DFT results

| compound | space group | case | method | remark | concentration of defects at which the phonon thermal conductivity at 300 K falls by 10% [cm⁻³] | concentration of defects at which the phonon thermal conductivity at 300 K falls by 50% [cm⁻³] |
|---|---|---|---|---|---|---|
| beta-Ga2O3 | C2/m | vacancy on Ga's site, octahedral Ga site, charge -3, no free-carrier scattering, averaged over directions | HSE06 (partly with r2SCAN force constants) + T-matrix and Boltzmann transport | the same calculation in r2SCAN missed its lab check on dopants that give free carriers; the defect's scattering is probably a little low; a lower structure may have been missed; this charge state may not be the stable one | 3.1e+19 | 4.8e+20 |